Calculated properties

monoclinic HfO2 [P21/c, #14], Nb replacing Hf paired with Mg replacing Hf, charge 0, spin 1/2, about C1 symmetry, nucleus: Hf with 7 O at 2.06 to 2.23 Å, 2.23 Å from the atom with the most spin | PBEsol on HSE06 geometries (remark: this charge is never the stable one; the isotropic part lacks core polarization) | ¹⁷⁷Hf isotropic hyperfine parameter a_iso -14.0 MHz | dipolar ¹⁷⁷Hf hyperfine coupling constant T (A∥ = a_iso + 2T) -0.28 MHz